compound	system	method	remark	shift on doping of the lowest level into which the conduction band edge splits [eV]	spectral weight of the lowest level into which the conduction band edge splits [%]	shift on doping of the second-lowest level into which the conduction band edge splits [eV]	spectral weight of the second-lowest level into which the conduction band edge splits [%]
Bi-substituted SiGe (F-43m, 0.926% Bi occupancy on the Si site, 2.2×10²⁰ cm⁻³)	ordered alloy, periodic dopants in charge state q = 0, undoped lattice parameters from r2SCAN, w/o SOC	TASK on r²SCAN geometries	not checked against measurements	-0.058	45	-0.017	49
2H-MoSe₂ (space group P63/mmc) with Cl replacing 2.08% of the Se atoms (6.7×10²⁰ cm⁻³)	neutral dopants periodically arranged in the layered bulk, cell fixed to the undoped r2SCAN+rVV10 one, spin-orbit interaction omitted	TASK on r²SCAN+rVV10 geometries	not checked against measurements; its carriers are neither clearly free nor bound; the conduction band edge is ill-defined	-0.136	25	-0.014	71